DFT results

formula  space group  system  theory  remark  result
PdSi  Pnma  antisite disorder, long-range order parameter 0.75, where 1 is ordered and 0 random  DFT-PBEsol  a cell changed shape, which a film might not allow  mass per unit volume 7.57 g/cm3; volume change relative to the perfect crystal with the same number of lattice sites (uncertainty at least 0.5 percentage points) 1.5 %
bare Cu(111)  -  ordered monolayer of the amine C18H39N (R-NH2 → RNH2*, R = octadecyl), 3.64 molecules per nm², 1 per cell  BEEF-vdW on rev-vdW-DF2 geometries  not checked against measurements  monolayer formation energy per molecule from the uncoated substrate and the vapor (negative values favorable) -1.23 eV; work function of the bare surface 4.99 eV
InGaZnO4 in a low-density amorphous state at 5.24 g/cm³  -  O atom (bonded to 1 In and 2 Ga; 2.55 Å from the defect) at an O vacancy holding one H (charge -1; as H on metal; the missing O was bonded to 2 Ga and 1 Zn; nearest metals Ga at 1.4 Å, Ga at 1.4 Å, Zn at 1.9 Å, Ga at 3.8 Å and In at 3.8 Å)  DFT (r2SCAN)  such values missed their lab check; a learned potential made the glass; metals trap two of the electrons, and in HSE06 such forms are almost never as stable as charge +1  ¹⁷O QCC (C_Q) 5.13 MHz; EFG asymmetry parameter η 0.36
the reaction CCC* → C2* + C* on Al/Sc-terminated Al3Sc(111)  -  -  RPBE//rev-vdW-DF2  not checked against measurements; an adsorbed atom has sunk below the surface; the surface itself rearranges  ΔE_r (each adsorbed species calculated separately) -0.11 eV
gaseous RhF2(NH2)⁺  -  quartet, cation of: amidodifluororhodium  ωB97X-D3(BJ)  a ground state's spin is unsure  net atomic charge of rhodium in the Hirshfeld scheme 0.95 e; lowest net atomic charge on F from Hirshfeld population analysis -0.18 e; highest Hirshfeld charge on any F atom -0.16 e; Hirshfeld fragment charge of the amide (NH2) ligand 0.39 e; Hirshfeld N_α − N_β for the Rh atom 1.65; lowest Hirshfeld spin population on a single F atom 0.23
O at the asymmetric 104° grain boundary (2 -3 5)/(-1 0 -1) in MnP-type NiSi  -  lowest configuration found in the search, areal density 3.16 solute atoms/nm²  LAK + Landauer transport  the same calculation in r2SCAN missed its lab check on pure metals' clean boundaries; the solute changed the boundary's structure; may depend on the cell's size; may not be converged  segregation-induced change in GB specific resistance 0.45 fΩ m²; ASR (area-specific resistance) 2.46 fΩ m²; R̄ (incident from (2 -3 5) grain) 57.9 %; R̄ (incident from (-1 0 -1) grain) 60.8 %; Landauer conductance per unit area 0.2417 ×10¹⁵ S/m²
non-crystalline In-Ga oxide of metal composition In:Ga = 1:2  -  Ga atom (bonded to 4 O; 3.31 Å from the defect) at an O vacancy (charge 0; the missing O was bonded to 4 Ga; nearest metals Ga at 1.8 Å, Ga at 2.1 Å, Ga at 2.3 Å, Ga at 2.3 Å and Ga at 3.2 Å)  LAK on r2SCAN geometries  such values missed their lab check; a learned potential made the glass  ⁷¹Ga quadrupole coupling C_Q (eQV_zz/h) -7.8 MHz
diamond-cubic germanium  Fd-3m  migration of the P interstitial, path: the lowest for long-range travel, charge +1  DFT-PBEsol  a rival form or path lies close; the same calculation in r2SCAN missed its lab check  activation volume for migration (positive when the barrier increases with pressure) -2.7 Å3; lowest slope of migration energy vs. tensile biaxial strain in the (001) plane among hop orientations -35 meV/%; rate of change of the diffusion barrier with equibiaxial tensile strain in the (001) plane, highest value over orientations 73 meV/%; smallest signed change in migration barrier per unit tensile strain over all orientations, uniaxial stress along [110] -50 meV/%; maximum strain derivative of the migration barrier over orientations, uniaxial stress along [110] (tensile strain positive) 76 meV/%
monoclinic hafnium(IV) oxide  -  defect pair of Mg substituting for Hf and N substituting for O (Mg_Hf–N_O), charge 0, at a 3-fold site of O, C1 symmetry, local vibrational mode: the only one, mainly a stretch of O-N  HSE06 at r2SCAN's lattice  its lab check passed, but had no case like this  wave number within the harmonic approximation 1118 cm^-1
perovskite cell of 8 SrTiO3 units with 4 of its strontium atoms replaced by barium  -  one quasi-random cell, (001) film at -3% biaxial strain, space group P42mc, pseudocubic axes a ≤ b  r2SCAN+rVV10  not checked against measurements; for one orientation of the dopants; the cell is polar, so this may be a frozen ferroelectric's response; omits the quantum motion that keeps real SrTiO3 non-polar; includes local shifts around the defects  P_ion (formal charges) 34.1 μC cm⁻²
bare CoSi2(111), ending in a Si-Co-Si trilayer  -  reaction H2 → H* + H*, 1.10 nm² cell  r2SCAN+rVV10  -  Bader partial charge on the reacting Co atom in the transition-state structure -0.74 e
α-cristobalite SiO2 (101) with silanol number α_OH = 4.9 nm⁻² (single silanols)  -  N atom (in C4H13MoN2; bonded to 2 C and Mo; N-C 1.45 to 1.46 Å, N-Mo 1.89 Å) of the adsorbed product of the step O-Mo(NMe2)3* → O-MoH(NMe2)2* + MeN=CH2 (earlier: Mo(NMe2)4 binds at O-H and loses NMe2 as HNMe2), surface concentration Γ = 0.61 nm⁻²  HSE06 ΔSCF on r2SCAN+rVV10 geometries  its lab check passed, but had no case like this; not fully relaxed in its magnetic state; the product may have lower forms  nitrogen 1s ionisation energy referred to the adsorbate-free surface's vacuum level after calibration against a single measured line 404.56 eV
cubic AlOs  Pm-3m  at stoichiometry  RPBE + transition-state theory with r2SCAN vibrations  the same calculation in r2SCAN missed its lab check on diffusion in compounds; uses lower magnetic states in which it wasn't relaxed; a lower path may exist  Arrhenius activation energy of the Os net-transport diffusion coefficient (not the tracer one) at 300 °C 4.06 eV; log₁₀(D / cm² s⁻¹) for net Os transport at 100 °C (non-tracer) -56.3; log₁₀(D / cm² s⁻¹) for net Os transport at 300 °C (non-tracer) -37.2; log₁₀(D / cm² s⁻¹) for net Os transport at 400 °C (non-tracer) -31.9
amorphous Si3N4 with 4.3 NH2 and 4.3 NH per nm²  -  reaction [C5H7O2]* + Hf(NMe2)4 → NMe2* + [C5H7O2]Hf(NMe2)3 (Hf(NMe2)4 = tetrakis(dimethylamido)hafnium) at a full inhibitor layer of acetylacetone (enol) (bound by Hacac + NH2* → C5H7O2* + NH3; 3.4 per nm²), less one molecule per cell,, 1.16 nm² cell  optB88-vdW//r2SCAN+rVV10  not checked against measurements; from a constrained structure, not a true saddle; its edge-sharing tetrahedra may be unusually reactive; one patch of a glass that a learned potential made; the slab has a lower form  energy of the transition state with respect to the separated reactants 2.77 eV; barrier height measured from the adsorbed state 3.99 eV
diamond cubic elemental silicon  -  Zn interstitial (Zn_i), charge +1, spin 1/2, about Td symmetry, nucleus: Si with 4 Si at 2.36 to 2.42 Å and 1 Zn at 2.47 Å, 2.47 Å from the atom with the most spin, mean of 4 alike  DD-PBE0 on HSE06 geometries  probably depends on the cell's size  Voronoi spin population of the atom 0.024 electrons
β-Ga2O3 (C2/m) with Hf on 2.5% of the Ga sites (9.5×10²⁰ cm⁻³)  -  periodic array of neutral dopants, site beside 6 O, at the undoped r2SCAN lattice, no spin-orbit coupling  DFT (r2SCAN)  the same calculation in HSE06 missed its lab check  optical effective mass along a of the undoped host in the rigid-band approximation at the same electron concentration 0.436 m_0; m*_opt along b (rigid-band model of the undoped host at the same electron density) 0.424 m_0; conductivity effective mass normal to a and b for the undoped host with rigid bands filled to the same electron concentration 0.417 m_0
WO2 + I⁻ channel of DEA to gaseous WO2I  -  -  B2GP-PLYP-D3(BJ)//ωB97X-D3(BJ)  not checked against measurements  thermochemical threshold at 0 K 0.71 eV
amorphous In-Zn oxide (In:Zn = 1:1)  -  In atom (bonded to 5 O; 2.85 Å from the defect) at interstitial H (charge +1; as a hydroxyl; nearest metals In at 2.6 Å, In at 2.6 Å, In at 2.7 Å, In at 2.8 Å and In at 2.8 Å)  HSE06 on r2SCAN geometries  such values missed their lab check, which had only other elements; a learned potential made the glass; includes a lasting rearrangement of the glass  ¹¹⁵In nuclear quadrupole coupling constant (C_Q) -299 MHz
aqueous cleavage of the In-O bond of In(OH)2(H2O)-OZn(OH)(H2O)2 (a cluster model of an oxide of In, Ga, Zn or Sn, such as IGZO or ITO) by F⁻  -  pathway with the entering group first bound to the metal, at 1 M etchant with 3 more explicit waters  PBE0-D3(BJ)/SMD//B3LYP-D4  this method missed its lab check; the metal has fewer neighbors than in many solids, so may react far more easily than its film; the metal may hold too few waters; ωB97M-V's barriers on metals are below measured ones; forms with a further bridge, which can be much lower, were left out  Gibbs free energy barrier at 25 °C (largest rise from the reactants or any preceding minimum) 30.3 kJ/mol; log₁₀(k_TST/s⁻¹) per bond (25 °C, [etchant] = 1 M) 7.5
bixbyite diindium trioxide  Ia-3  Ni substituting for In (Ni_In), charge -1, spin 1, on the In site with 6 O at a mean 2.18 Å, about S6 symmetry, nucleus: Ni with 6 O at 2.15 Å, part of the defect and with the most spin  DD-PBE0 on HSE06 geometries  not checked against measurements  ⁶¹Ni quadrupole coupling constant -3.54 MHz
reaction H2* + I* → HI* + H* on Al-terminated Al3Ti(110)  -  -  harmonic transition-state theory on r2SCAN+rVV10//rev-vdW-DF2  the same calculation in rev-vdW-DF2 missed its lab check on barriers  common logarithm of the rate constant of the forward reaction in s⁻¹ per site, at 200 °C and unit coverages -5.3; common logarithm of the rate constant of the forward reaction in s⁻¹ per site, at 300 °C and unit coverages -2.7; common logarithm of the rate constant of the forward reaction in s⁻¹ per site, at 400 °C and unit coverages -0.8; base-10 logarithm of the per-site reverse rate constant in s⁻¹ at 300 °C and unit coverages 10.7
reaction Ni(Cp)* → Ni* + (Cp)* on Al/Ni-terminated NiAl(110)  -  -  optB88-vdW//rev-vdW-DF2  this method puts whole depositions too far uphill  ΔE_r (each adsorbed species calculated separately) 1.47 eV
interfacial Ag in the Cu(111)/Al2O3(0001) coincidence interface (alpha polymorph of Al2O3, Al-terminated)  -  solute coverage 1 atom per 0.72 nm², 13:4 coincidence cell, 13.9° rotation, Al2O3 strained -4.2% and -4.2%  DFT-PBEsol  the same calculation in r2SCAN missed its lab check; an idealized interface, with no sites tried inside the Al2O3; the cell's two interfaces act on each other across the thin layer; the fracture surfaces are metastable  Rice-Wang change in work of separation per solute atom, solute on the Cu fracture surface (negative if embrittling) -0.28 eV
bare Mo(110)  -  C atom (in C10H14CuO4; bonded to O and 2 C, and to 2 Mo of the surface) of the adsorbed product of the step Cu(acac)2 → Cu(acac)* + acac*, coverage 0.89 per nm²  RPBE ΔSCF on r2SCAN+rVV10 geometries  its lab check passed, but had no case like this; the product may have lower forms  C 1s BE (vs. E_F, one-point calibration to experiment) 285.53 eV
single Si adatom on the Ni(111) surface  -  -  transition-state theory on r2SCAN+rVV10 with RPBE's prefactor  this method missed its lab check on barriers  k_hop per path along the easiest direction (T = 25 °C) 4.2e+10 s⁻¹; k_hop per path along the easiest direction (T = 100 °C) 1e+11 s⁻¹
regular Si-O bond near the interface of SiO2 on Si0.75Ge0.25(001) strained to Si  -  0.6 Å into the Si0.75Ge0.25 from interface 1, total charge 0, reaction: Si-O + H2 → Si-H + H-O  hybrid DFT (HSE06)  one path at one site in one model; not checked against measurements  transition-state energy relative to the isolated neutral site and gas-phase H2 2.57 eV; energy of the final state with respect to the neutral site plus free H2 1.90 eV
the aqueous conversion of [Ni(C2H7O7P2)(H2O)5]⁺ (octahedral, triplet, ligand bound by 1 phosphoryl O, protonated at alcohol O and phosphoryl O ×3) to [Ni(C2H7O7P2)(H2O)4]⁺ (octahedral, triplet, ligand bound by 2 phosphoryl O, protonated at alcohol O and phosphoryl O ×3)  -  balanced by liquid water; ligand, in any protonation state: 1-hydroxyethane-1,1-diphosphonate  r2SCAN-D4/SMD//B3LYP-D4 with no outer waters  not checked against measurements  standard Gibbs energy difference (products − reactants) at 25 °C -4.9 kJ/mol
layered hexagonal GaN co-doped with 12.5 cat% Mg and 12.5 cat% Si, held flat  -  no applied stress, one SQS realization with cell contents Ga36Mg6Si6N48  DFT (r2SCAN)  not checked against measurements  lattice parameter a 3.312 Å; cell parameter c 4.589 Å
CH3 adsorbed on N-terminated ε-TaN(10-11)  -  -  rev-vdW-DF2  -  change in zero-point vibrational energy (ZPVE) upon adsorption 0.11 eV; net Bader charge of the adsorbate -0.50 e; adsorption-induced work function shift Δφ for a surface area of 1.12 nm² per adsorbate 0.12 eV; wavenumber of the stiffest harmonic adsorbate mode 2992 cm^-1
the reaction CH3NC(CH3)(O)NCH3* → CH3NC(CH3)O* + CH3N* on Ru(0001)  -  -  rev-vdW-DF2  not checked against measurements  ΔE_r (each adsorbed species calculated separately) -1.57 eV
one Mn atom on free-standing pristine graphene, at 6% biaxial tension  -  at the transition state for passing through  r2SCAN+rVV10  -  distance from the sheet's mid-plane 0.71 Å; Bader charge of Mn 1.13 e; atomic moment of manganese by Hirshfeld analysis 2.78 Bohr magnetons; total magnetisation 3 Bohr magnetons; distance of closest approach between Mn and C atoms 1.85 Å; E_def(sheet) 7.29 eV
hexagonal La2O3  P-3m1  interstitial O, in its lowest form at each charge  DFT (r2SCAN)  not checked against measurements  V_rel (q = 0) 14.5 Å3; formation energy sensitivity to equibiaxial tensile strain in the (001) plane for the defect with charge 0, ∂E_form/∂ε -94 meV/%; dE_f/dε for uniaxial stress ∥ [100] (ε > 0 in tension, q = 0, min. over orientations) -54 meV/%; dE_f/dε for uniaxial stress ∥ [100] (ε > 0 in tension, q = 0, max. over orientations) 0 meV/%